Computed values

* Li₅Sn₂ [R-3m, #166], geometry optimized at the r²SCAN level: PBEsol + Boltzmann transport with a constant mean free path (remark: not checked against measurements) transverse orbital magnetoresistance Δρ/ρ (averaged over three axes, with field times mean free path at 100 T nm) 0.74 %, transverse orbital magnetoresistance Δρ/ρ (averaged over three axes, with field times mean free path at 1000 T nm) 22 %, longitudinal orbital magnetoresistance Δρ/ρ (averaged over three axes, with field times mean free path at 100 T nm) 0.43 %, longitudinal orbital magnetoresistance Δρ/ρ (averaged over three axes, with field times mean free path at 1000 T nm) 15 %
* antipolar Pbca HfO₂ (100) slab in vacuum (6 cation layers), orientation given for a 10.0 × 5.2 × 5.0 Å bulk cell, each surface carrying 2 adsorbed HCl per 26 Å²: HSE06 on r²SCAN+rVV10 geometries (remark: this method missed its lab check; sensitive to the arrangement of H; the k-mesh can miss a band edge) ionisation energy (from the bulk band edge, mean of both faces) 9.66 eV
* gaseous AsF4⁺, singlet, cation of: arsenic tetrafluoride: ωB97X-D3(BJ) zero-point energy 0.305 eV, lowest harmonic wavenumber 231 cm-1, highest harmonic wavenumber 913 cm-1
* methylated amorphous SiO2 (a model of SiOCH), with 2.8 Si-CH3 and 1.4 OH per nm², reaction OH* + Hhfac → hfac* + H2O (Hhfac = hexafluoroacetylacetone (enol)), 1.45 nm² cell: optB88-vdW//r²SCAN+rVV10 (remark: r2SCAN+rVV10 missed its lab check on barriers; one patch of a glass that a learned potential made; the slab may have a lower form) activation barrier (from the adsorbed state) 1.17 eV, transition-state energy (relative to the separated reactants) 0.13 eV